Relaxed structures from a DFT study of In on Al's site at the Al core of the 90° Shockley partial in AlAs (F-43m)

They can include metastable forms and reference structures, such as a clean host or a free molecule. Learned potentials proposed many of the starting structures, and made any amorphous part.

The defect in the dipole's cell (Al287As288In, charge +2), relaxed in r2SCAN:
576
Lattice="19.6482 -19.728 0.0167 22.0094 19.728 -0.0284 0 0 16.0645" pbc="T T T"
As 20.427 -16.857 0.016
Al 22.72 -16.02 0.025
As 15.681 -13.563 0.013
As 22.627 -13.56 0.014
Al 18.006 -12.739 0.011
Al 24.912 -12.693 0.012
As 10.989 -10.274 0.024
As 24.894 -10.246 0.004
Al 20.301 -9.454 0.004
As 27.226 -6.988 0.002
Al 29.538 -6.211 0.02
Al 8.602 -6.148 0.019
As 8.507 -3.692 0.024
As 29.606 -3.745 0.015
Al 3.809 -2.869 0.018
Al 1.095 0.416 0.022
As 35.475 2.829 0.01
As 7.629 2.881 -0.002
As 14.416 3.023 -0.009
Al 37.801 3.703 -0.011
Al 16.7 3.771 -0.004
As 30.651 6.114 0.038
As 16.761 6.208 0.004
As 23.637 6.174 -0.005
Al 19.059 7.011 -0.002
Al 25.967 6.987 0.003
Al 32.989 6.965 0.005
As 12.154 9.44 -0.008
As 25.998 9.449 0
As 19.071 9.459 0.004
Al 14.459 10.228 0.028
Al 21.372 10.286 -0.005
Al 28.325 10.269 0.013
As 21.325 12.743 -0.008
As 28.293 12.734 -0.003
Al 16.724 13.486 -0.003
Al 23.632 13.565 -0.01
As 23.511 16.024 -0.021
Al 18.888 16.829 -0.022
As 3.432 -0.422 0.09
Al 7.895 0.405 0.096
Al 30.636 3.633 0.097
As 14.432 12.671 0.073
Al 31.923 -3.018 0.229
Al 13.962 0.63 0.237
As 32.48 -0.611 0.744
Al 11.659 0.631 1.41
As 34.781 -0.618 1.75
As 12.269 -3.596 1.875
As 28.85 -0.471 1.937
Al 24.389 0.433 1.921
As 10.971 2.954 1.949
As 16.978 -16.847 2.018
Al 19.289 -16.016 2.025
As 19.172 -13.559 2.019
As 26.06 -13.522 2.001
Al 14.478 -12.77 2.021
Al 21.481 -12.736 2.02
As 14.477 -10.287 2.015
As 21.45 -10.276 2.011
As 28.33 -10.254 2.003
Al 16.814 -9.461 2.012
Al 30.648 -9.511 2.011
Al 9.829 -9.411 2.035
Al 23.754 -9.444 2.013
As 30.642 -7.08 2.015
As 16.861 -6.99 2.007
As 23.787 -6.987 2.005
As 9.843 -6.916 2.022
Al 19.198 -6.17 2.005
Al 26.095 -6.176 2.006
Al 12.194 -6.083 1.961
As 5.028 -3.677 2.031
As 19.339 -3.705 1.999
As 26.195 -3.715 1.995
Al 35.152 -3.049 2.018
Al 21.679 -2.861 1.992
Al 28.503 -2.93 2.013
Al 14.706 -2.83 1.969
As 15.293 -0.432 2.006
As 22.043 -0.412 1.96
Al 17.565 0.414 1.997
Al 39.326 0.43 1.977
As 4.22 2.871 2.01
As 17.781 2.871 1.996
As 24.698 2.882 1.986
Al 34.199 3.582 2.021
Al 20.085 3.712 1.999
Al 27.065 3.684 1.999
Al 6.478 3.759 1.974
Al 13.233 3.822 1.963
As 34.149 6.078 2.004
As 13.299 6.249 2.005
As 20.184 6.167 2.004
As 27.142 6.152 2.007
Al 8.697 7.041 1.97
Al 15.609 7.002 2.009
Al 22.494 7.004 2.005
As 15.616 9.44 2.03
As 29.515 9.445 2.022
As 22.524 9.464 2.005
Al 17.913 10.259 2.012
Al 24.841 10.289 2.007
As 17.871 12.71 2.015
As 24.81 12.752 2.002
Al 20.161 13.549 2.002
Al 27.13 13.586 2.007
As 20.041 16.007 1.989
Al 22.328 16.849 1.988
As 21.999 19.304 2.001
Al 32.934 -6.304 2.123
Al 7.349 -2.803 2.064
Al 4.62 0.426 2.08
Al 29.488 6.959 2.05
As 6.991 -0.356 2.219
As 31.766 2.782 2.153
As 32.892 -3.869 2.266
Al 31.081 0.413 2.475
As 11.83 -0.392 3.714
Al 11.202 -2.771 3.931
As 38.116 -0.426 3.922
Al 14.118 0.419 3.946
Al 27.706 0.419 3.894
Al 35.738 0.415 3.887
As 14.338 2.878 3.946
As 20.444 -16.853 4.032
Al 22.741 -16.021 4.037
As 15.678 -13.572 4.024
As 22.627 -13.567 4.029
Al 18.003 -12.744 4.024
Al 24.92 -12.735 4.021
As 10.992 -10.282 4.036
As 17.98 -10.282 4.018
As 24.881 -10.285 4.019
Al 20.301 -9.458 4.018
Al 27.18 -9.481 4.014
Al 13.318 -9.418 4.016
As 20.344 -6.996 4.011
As 27.182 -7.044 4.015
As 13.343 -6.926 3.996
Al 29.498 -6.335 4.023
Al 15.704 -6.15 4.012
Al 22.659 -6.161 4.01
Al 8.687 -6.021 4.032
As 29.491 -3.916 4.005
As 36.285 -3.774 4.048
As 15.819 -3.681 4.006
As 22.789 -3.701 4.002
As 8.723 -3.498 4.036
Al 3.796 -2.875 4.03
Al 18.205 -2.872 4.005
Al 25.107 -2.872 4
As 18.634 -0.43 4.017
As 25.403 -0.417 3.97
Al 1.131 0.423 4.019
Al 20.964 0.426 4
As 28.215 2.842 4.03
As 21.216 2.879 4.005
As 35.452 2.856 4.01
As 7.563 3.011 4.007
Al 16.639 3.703 3.986
Al 23.547 3.717 3.999
Al 37.795 3.696 3.989
Al 9.844 3.825 3.95
As 16.728 6.155 4.012
As 23.652 6.179 4.008
As 9.85 6.258 3.967
Al 12.149 7.035 4.001
Al 19.034 6.981 4.008
Al 25.983 7.004 4.012
Al 32.991 6.954 4.019
As 19.057 9.434 4.015
As 12.149 9.465 4.017
As 26.025 9.475 4.012
Al 14.465 10.215 4.044
Al 21.36 10.272 4.013
Al 28.356 10.317 4.021
As 21.319 12.731 4.009
As 28.364 12.806 4.008
Al 16.724 13.499 4.031
Al 23.624 13.558 4.006
As 23.503 16.017 3.997
Al 18.882 16.849 3.987
As 3.461 -0.42 4.057
Al 30.624 3.626 4.15
As 30.648 6.108 4.082
As 14.449 12.647 4.09
Al 31.702 -3.044 4.268
Al 8.045 0.614 4.279
As 31.189 -0.625 4.801
Al 10.391 0.667 5.353
As 28.877 -0.617 5.776
As 34.808 -0.484 5.927
Al 39.298 0.419 5.94
As 10.961 2.982 5.943
Al 13.238 3.76 5.916
As 16.958 -16.855 6.028
Al 19.278 -16.026 6.036
As 19.163 -13.567 6.035
As 26.061 -13.517 6.045
Al 14.514 -12.734 6.032
Al 21.474 -12.743 6.034
As 14.495 -10.264 6.018
As 21.441 -10.284 6.029
As 28.335 -10.262 6.022
Al 16.828 -9.451 6.026
Al 23.745 -9.455 6.022
Al 30.645 -9.496 6.044
Al 9.831 -9.414 6.043
As 16.872 -6.985 6.014
As 23.772 -7.001 6.021
As 9.844 -6.916 6.037
Al 19.207 -6.17 6.019
Al 26.08 -6.206 6.023
Al 12.191 -6.085 6.022
As 26.156 -3.756 6.017
As 5.019 -3.699 6.028
As 19.347 -3.708 6.01
As 12.254 -3.585 6.025
Al 28.467 -3.036 6.002
Al 14.679 -2.884 6.038
Al 21.687 -2.865 6.013
Al 35.127 -2.947 6.037
Al 7.335 -2.826 6.027
As 15.133 -0.434 6.001
As 22.043 -0.417 6.019
Al 17.509 0.42 6.003
Al 24.363 0.444 6
As 4.224 2.877 6.037
As 17.744 2.871 6.007
As 24.682 2.891 6.015
Al 20.073 3.705 6.008
Al 27.036 3.708 6.016
Al 6.484 3.767 6.032
As 13.29 6.196 5.996
As 20.173 6.162 6.017
As 27.134 6.17 6.027
As 34.197 6.156 6.026
Al 8.705 7.027 5.985
Al 15.596 6.984 6.015
Al 22.49 6.995 6.015
As 15.61 9.424 6.049
As 22.52 9.455 6.019
As 29.512 9.463 6.036
Al 17.911 10.24 6.024
Al 24.84 10.279 6.019
As 17.878 12.688 6.027
As 24.806 12.742 6.013
Al 20.161 13.552 6.015
Al 27.126 13.57 6.011
As 20.04 16.014 5.998
Al 22.328 16.854 6.002
As 22.001 19.312 5.982
As 30.64 -7.06 6.052
Al 32.943 -6.298 6.109
As 6.82 -0.413 6.146
Al 4.518 0.422 6.093
Al 34.276 3.693 6.052
Al 29.477 6.983 6.065
As 32.909 -3.859 6.196
As 31.944 2.832 6.173
Al 32.596 0.454 6.488
As 10.469 -0.351 7.75
As 25.562 -0.415 7.949
Al 27.946 0.423 7.912
Al 35.963 0.395 7.888
Al 9.853 3.81 7.947
As 20.436 -16.854 8.046
As 15.68 -13.563 8.045
As 22.629 -13.559 8.043
Al 18.005 -12.738 8.045
Al 24.912 -12.691 8.034
As 17.978 -10.274 8.04
As 24.894 -10.245 8.033
Al 13.327 -9.451 8.03
Al 20.3 -9.454 8.038
Al 27.2 -9.441 8.026
As 13.372 -6.977 8.004
As 20.342 -6.99 8.033
As 27.226 -6.991 8.032
Al 15.721 -6.175 8.028
Al 22.661 -6.161 8.032
Al 8.624 -6.126 8.047
As 36.278 -3.8 8.024
As 8.546 -3.653 8.048
As 15.859 -3.708 8.023
As 22.795 -3.697 8.025
As 29.605 -3.745 8.047
Al 3.817 -2.868 8.044
Al 18.225 -2.885 8.021
Al 25.118 -2.86 8.02
Al 10.879 -2.815 7.969
As 18.588 -0.435 8.015
As 38.265 -0.438 7.979
Al 1.099 0.418 8.046
Al 20.916 0.426 8.01
Al 14.507 0.658 8.017
As 35.475 2.829 8.042
As 7.626 2.893 8.026
As 21.196 2.877 8.019
As 28.244 2.861 8.002
As 14.32 3.029 8.001
Al 23.531 3.72 8.02
Al 37.8 3.704 8.021
Al 16.678 3.753 8.018
As 9.849 6.238 7.995
As 16.733 6.188 8.03
As 23.637 6.176 8.028
Al 12.156 6.994 8.007
Al 19.045 6.995 8.027
Al 25.969 6.992 8.035
Al 32.989 6.963 8.037
As 12.156 9.427 8.023
As 19.061 9.445 8.036
As 26.004 9.457 8.032
Al 21.365 10.279 8.027
Al 28.332 10.281 8.044
As 21.324 12.738 8.024
As 28.31 12.753 8.028
Al 16.722 13.482 8.028
Al 23.632 13.564 8.021
As 23.517 16.024 8.01
Al 18.885 16.827 8.01
Al 22.73 -16.018 8.051
As 10.989 -10.275 8.055
Al 29.537 -6.211 8.053
As 3.441 -0.42 8.104
Al 8.019 0.443 8.08
Al 30.637 3.632 8.131
As 30.651 6.114 8.071
Al 14.458 10.221 8.058
As 14.43 12.664 8.105
Al 31.922 -3.019 8.262
As 32.479 -0.612 8.776
As 34.779 -0.619 9.783
Al 11.065 0.64 9.849
As 12.252 -3.647 9.905
As 16.979 -16.847 10.047
As 26.058 -13.511 10.029
As 14.476 -10.287 10.048
As 21.451 -10.278 10.044
As 28.331 -10.255 10.03
Al 16.813 -9.459 10.05
Al 30.65 -9.515 10.041
Al 23.755 -9.446 10.045
As 30.643 -7.084 10.045
As 23.789 -6.99 10.038
Al 19.198 -6.17 10.042
Al 26.096 -6.179 10.037
Al 12.19 -6.128 9.986
As 19.335 -3.703 10.042
As 26.197 -3.718 10.028
Al 35.151 -3.05 10.049
Al 14.667 -2.881 9.998
Al 21.677 -2.864 10.029
Al 28.504 -2.931 10.046
As 28.853 -0.473 9.971
As 15.145 -0.425 10.049
As 22.024 -0.413 10.012
Al 17.511 0.423 10.021
Al 24.378 0.432 9.961
Al 39.323 0.43 10.004
As 4.227 2.874 10.04
As 17.746 2.874 10.027
As 24.694 2.88 10.018
As 10.915 3.025 10.017
Al 20.07 3.709 10.027
Al 27.063 3.682 10.031
Al 6.477 3.777 10.012
As 27.14 6.15 10.039
As 34.149 6.078 10.036
As 13.281 6.213 10.035
As 20.173 6.164 10.035
Al 8.695 7.042 9.996
Al 15.597 6.984 10.048
Al 22.488 7.001 10.035
As 22.521 9.462 10.037
Al 17.906 10.249 10.045
Al 24.841 10.289 10.038
As 17.867 12.702 10.046
As 24.813 12.754 10.032
Al 20.158 13.544 10.033
Al 27.134 13.588 10.037
As 20.04 16.003 10.019
Al 22.327 16.847 10.016
As 21.996 19.302 10.021
Al 19.291 -16.016 10.054
As 19.173 -13.56 10.051
Al 14.479 -12.77 10.054
Al 21.482 -12.736 10.051
Al 9.824 -9.42 10.067
As 16.858 -6.986 10.05
As 9.834 -6.925 10.056
As 5.037 -3.672 10.061
Al 7.361 -2.809 10.087
Al 4.632 0.431 10.078
Al 34.199 3.582 10.053
Al 13.233 3.784 10.066
Al 29.486 6.956 10.082
As 15.607 9.424 10.062
As 29.511 9.442 10.053
Al 32.934 -6.306 10.154
As 7.032 -0.351 10.173
As 31.767 2.782 10.186
As 32.892 -3.871 10.297
Al 31.083 0.412 10.509
As 11.909 -0.532 11.764
Al 27.706 0.418 11.926
Al 35.74 0.415 11.919
Al 27.181 -9.483 12.045
As 20.345 -6.997 12.045
As 27.183 -7.046 12.046
As 13.338 -6.929 12.034
Al 22.661 -6.164 12.043
Al 15.694 -6.134 12.049
As 29.493 -3.917 12.037
As 22.789 -3.704 12.035
Al 11.174 -2.884 11.978
Al 18.183 -2.865 12.041
Al 25.107 -2.876 12.032
As 25.404 -0.421 12.001
As 38.119 -0.426 11.953
Al 1.129 0.422 12.033
Al 20.897 0.425 12.031
As 14.337 2.897 12.036
As 21.198 2.875 12.031
As 35.453 2.856 12.041
Al 16.647 3.71 12.046
Al 23.536 3.712 12.027
Al 37.796 3.696 12.021
As 23.645 6.174 12.038
As 9.839 6.291 12.008
Al 12.152 7.03 12.047
Al 19.032 6.981 12.045
Al 25.977 6.999 12.043
As 19.056 9.434 12.048
As 12.151 9.461 12.046
As 26.02 9.47 12.043
Al 21.359 10.272 12.045
As 21.318 12.73 12.04
As 28.354 12.798 12.042
Al 23.624 13.557 12.037
As 23.502 16.016 12.026
Al 18.883 16.849 12.017
As 20.443 -16.854 12.06
Al 22.738 -16.021 12.07
As 15.678 -13.571 12.057
As 22.627 -13.567 12.059
Al 18.004 -12.745 12.057
Al 24.92 -12.735 12.058
As 10.991 -10.284 12.068
As 17.981 -10.282 12.052
As 24.882 -10.286 12.051
Al 20.302 -9.46 12.051
Al 13.318 -9.421 12.051
Al 29.5 -6.336 12.054
Al 8.676 -6.039 12.071
As 36.286 -3.774 12.079
As 15.792 -3.652 12.052
As 8.696 -3.512 12.077
Al 3.795 -2.875 12.061
As 3.46 -0.42 12.054
As 18.528 -0.414 12.071
Al 14.112 0.459 12.095
As 28.214 2.84 12.061
As 7.545 3.039 12.055
Al 9.822 3.871 12.078
As 30.647 6.106 12.113
As 16.724 6.159 12.052
Al 32.991 6.952 12.051
Al 14.466 10.214 12.078
Al 28.351 10.309 12.054
As 14.449 12.646 12.121
Al 16.724 13.499 12.063
Al 30.624 3.625 12.182
Al 31.704 -3.044 12.3
Al 7.907 0.63 12.282
As 31.191 -0.625 12.834
In 10.274 0.575 13.469
As 28.879 -0.618 13.807
As 16.867 -6.979 14.044
Al 19.204 -6.166 14.048
As 26.158 -3.758 14.049
As 19.338 -3.704 14.037
Al 28.468 -3.037 14.034
Al 21.678 -2.866 14.041
As 34.811 -0.483 13.96
As 22.022 -0.416 14.03
Al 24.349 0.443 14.02
Al 39.304 0.418 13.97
As 24.676 2.889 14.042
As 10.994 3.046 14.02
Al 20.069 3.7 14.042
Al 27.032 3.705 14.045
As 13.301 6.221 14.04
Al 8.698 7.038 14.04
Al 22.488 6.992 14.047
As 24.799 12.736 14.045
Al 20.163 13.555 14.046
Al 27.117 13.562 14.046
As 20.041 16.017 14.029
Al 22.33 16.856 14.033
As 22.012 19.314 14.009
As 16.958 -16.856 14.059
Al 19.277 -16.028 14.067
As 19.165 -13.569 14.067
As 26.056 -13.516 14.083
Al 14.514 -12.732 14.066
Al 21.475 -12.745 14.068
As 14.494 -10.261 14.055
As 21.443 -10.286 14.061
As 28.332 -10.253 14.058
Al 23.747 -9.457 14.057
Al 30.646 -9.495 14.076
Al 9.828 -9.419 14.076
Al 16.826 -9.446 14.056
As 30.642 -7.059 14.082
As 23.774 -7.003 14.054
As 9.838 -6.924 14.074
Al 32.944 -6.297 14.141
Al 26.082 -6.208 14.055
Al 12.186 -6.089 14.064
As 5.002 -3.708 14.062
As 12.242 -3.593 14.083
Al 35.129 -2.946 14.069
Al 7.31 -2.826 14.077
Al 14.656 -2.808 14.087
Al 4.461 0.414 14.116
Al 17.38 0.422 14.093
As 4.206 2.874 14.072
As 17.751 2.866 14.05
Al 34.277 3.693 14.084
Al 6.465 3.766 14.097
Al 13.28 3.786 14.052
As 20.173 6.159 14.05
As 27.13 6.166 14.057
As 34.197 6.157 14.059
Al 15.607 6.997 14.066
Al 29.474 6.978 14.097
As 15.616 9.436 14.084
As 22.518 9.452 14.05
As 29.508 9.457 14.068
Al 17.916 10.248 14.059
Al 24.836 10.274 14.051
As 17.881 12.694 14.059
As 32.91 -3.858 14.228
As 6.74 -0.418 14.168
As 14.991 -0.355 14.207
As 31.945 2.832 14.205
Al 32.598 0.454 14.521
As 10.173 -0.459 15.905
Al 27.945 0.423 15.939
Al 35.967 0.396 15.921
As 13.369 -6.966 16.047
As 15.854 -3.699 16.044
Al 25.117 -2.86 16.049
Al 10.827 -2.827 16.012
As 18.594 -0.432 16.03
As 25.56 -0.414 15.969
As 38.273 -0.435 16.011
Al 20.912 0.427 16.028
As 28.243 2.862 16.032
Al 9.869 3.808 16.031
As 9.846 6.243 16.037
As 17.979 -10.274 16.068
Al 13.325 -9.442 16.067
Al 27.2 -9.438 16.064
As 20.342 -6.99 16.061
Al 15.718 -6.16 16.056
Al 22.66 -6.16 16.061
As 36.281 -3.795 16.057
As 22.794 -3.695 16.051
Al 18.215 -2.875 16.05
As 21.202 2.877 16.051
Al 23.532 3.718 16.051
Al 12.155 7.007 16.051
